DFT results

## amorphous InGaZnO4 (cooled at 270 K/ps), O atom (bonded to 2 In and 2 Zn; 3.76 Å from the defect) at an O vacancy holding two H (charge +2; as one H on metal and a hydroxyl; the missing O was bonded to 1 In, 1 Ga and 2 Zn; nearest metals Ga at 1.8 Å, In at 2.1 Å, Zn at 2.4 Å, Zn at 2.5 Å and In at 3.5 Å)
LAK on r2SCAN geometries results
remark: such values missed their lab check; a learned potential made the glass
C_Q(¹⁷O): 3.25 MHz